Simulation summary

PBEsol predicts that the (10-10) surface of SiGe (space group P63mc) (6.8 Å film, hydrogen-capped) has a surface formation energy with respect to the bulk and H2 molecules of 0.238 J m-2.
r2SCAN predicts that the (0001) surface of 4H-Ge (space group P63/mmc) (20.0 Å film, hydrogen-capped) (remark: doubtful: it includes the strain energy of another functional's geometry) has a surface formation energy with respect to the bulk and H2 molecules of 0.264 J m-2.
PET-OMat-S (machine-learned potential) gives the (111) facet of diamond cubic silicon (space group Fd-3m) (15.7 Å thick hydrogen-passivated film) a surface formation energy with respect to the bulk and H2 molecules of 0.065 J m-2.
PBEsol gives the (110) facet of 3C-silicon carbide (space group F-43m) (9.2 Å thick hydrogen-passivated film) a surface formation energy with respect to the bulk and H2 molecules of -0.044 J m-2.